With r2SCAN, we obtain for a (010) slab of monoclinic CsBC₂F₈ [P2₁/m] (3.8 Å thin film) a surface energy per unit area of 0.1 J/m^2. Calculations on tetragonal intermetallic Ni₅PtAl₂ [I4/mmm] with r2SCAN yield a Hill-averaged Poisson ratio of 0.288, a longitudinal sound velocity v_l (polycrystalline) of 5.991 km s⁻¹, a polycrystalline transverse sound velocity of 3.271 km s⁻¹ and a Debye temperature (elastic) of 478.3 K. Calculations on neutral magnesium on the zinc site in orthorhombic intermetallic Mg₄LaZn [Pmma] (24 atoms/cell) with r2SCAN yield a mean outward relaxation of the nearest neighbours around the defect of 0.103 Å and a largest host-atom relaxation distance of 0.158 Å. Calculations on monoclinic intermetallic NiAu₂Zn₂ [C2/m] with vdW-DF2 (remark: doubtful: it includes the strain energy of another functional's geometry) yield a heat of formation of 0.0 eV atom⁻¹. Calculations on the neutral rhodium vacancy (13-fold site) in tetragonal intermetallic YSc₂Rh₃ [P4/mmm] (24 atoms/cell) with r2SCAN yield a mean outward relaxation of the nearest neighbours around the defect of -0.004 Å and a largest host-atom relaxation distance of 0.056 Å. Calculations on zinc at the aluminum position in tetragonal intermetallic Ti₂Al [I4/mmm] (1-in-9 replacement) with r2SCAN yield a unit-cell parameter a of 3.162 Å, a cell length c of 9.921 Å, a mean dopant–neighbour distance over the 8 closest atoms of 2.764 Å and a ΔV_atom/V_atom of -0.280 %. With r2SCAN+D3(BJ)-ATM, we obtain for aluminum at the zinc position in monoclinic intermetallic Ca₃Pt₇Zn₂ [C2/m] (1-in-6 replacement) a density of states N(E) averaged over approximately E_F ± 0.4 eV of 0.458 states/eV per atom. Calculations on a (100) slab of monoclinic intermetallic Nb₂W₂Mo₃ [C2/m] (14.9 Å thin film) with PET-OMat-S (machine-learned potential) yield a surface energy per unit area of 2.9 J/m^2. Calculations on lead at the antimony position in stephanite (Ag₅SbS₄) (1-in-4 replacement) with r2SCAN yield a unit-cell parameter a of 7.784 Å, a b lattice parameter of 12.52 Å, a cell length c of 8.710 Å, a mean dopant–neighbour distance over the 3 closest atoms of 2.686 Å and a ΔV_atom/V_atom of -0.128 %. Calculations on Sc3Pd2Zn3 [P-62m] with r2SCAN yield a V/N of 18 Å^3/atom. Calculations on Ti2Ni2Al [P4/mbm] with r2SCAN yield a V/N of 14 Å^3/atom. With r2SCAN-L, we obtain for sulfur at the selenium position (3-fold site) in tetragonal Co₄InSe₈ (cobalt indium selenide) [I4̄m2] (1-in-16 replacement) a density of states N(E) averaged over approximately E_F ± 0.4 eV of 0.661 states/eV per atom.